Computed values

We ran RPBE//rev-vdW-DF2 on the elementary step cyclo[C(CH2CH3)CH2CH2CH2CH2CH]* → cyclo[C(CH2CH3)CH2CH2CH2CHCH]* + H* on the Mo(110) surface (remark: the reactant is unbound in this method, so this means little) and found that its intrinsic activation energy of the surface step, from the adsorbed reactant is 0.29 eV. When the reaction AsH3(g) → AsH2* + H* (dissociative adsorption) at the two atoms of one dimer (bare Si and bare Si) on clean Si(001)-(2×1) surface, εxx = εyy = +3.0% (periodic surface cell, 2.51 nm²) is calculated with r2SCAN+rVV10 (remark: this method missed its lab check on barriers), the barrier height referenced to the adsorbed state is 0.53 eV, the transition-state energy relative to the separated reactants is -0.47 eV and the reverse activation barrier Ea(rev) is 2.12 eV. We ran optB88-vdW//rev-vdW-DF2 on the conversion of adsorbed RhCl(CO)2 and adsorbed boron into adsorbed Rh(CO)2 and adsorbed BCl on Rh(211) (remark: this method puts whole depositions too far uphill) and found that its reaction energy at infinite separation of the adsorbed species is 0.01 eV. When the gas-phase dissociative ionization e⁻ + InH3(PMe3) → InH2(PMe3) + H⁺ + 2 e⁻ is calculated with CCSD(T)//ωB97X-D3(BJ) (remark: not checked against measurements), the thermochemical reaction threshold ΔE(0 K) is 16.72 eV.